[DFT-r2SCAN] TiHf2O6 [Pbcn, No. 60]: formation energy = -3.62 eV/atom
[r2SCAN+rVV10] MoAlPO7 [P21/c, No. 14]: formation energy = -2.44 eV/atom
[r2SCAN+U] RuInNi2O6 [R3, No. 146]: magnetic moment = 0.10 μB/atom
[r2SCAN+rVV10] CdGaTeI3 [Cm]: formation energy = -0.54 eV/atom
[DFT-r2SCAN] Sr3ZrO5 [Immm]: magnetic moment = 0.00 μB/atom
[r2SCAN+rVV10] GaAgTeS [Cc, No. 9], (010) facet: surface energy = 0.44 J/m2
[DFT-r2SCAN] AlLa2O4 [I4/mmm, No. 139]: formation energy = -3.39 eV/atom
[r2SCAN+U] FeVO5P [C2/c, No. 15]: largest atomic moment = 3.52 μB, magnetisation = 0.26 T, lead of parallel spins over the best other order = -4 meV per magnetic atom